Simulation summary

Task: estimate the r²SCAN result for amorphous Ti1O1.22N0.52 on 4H-SiC (remark: a learned potential made the glass).
Answer: mass density of the insulator 3.71 g/cm3 and ε_inf (insulator) 6.46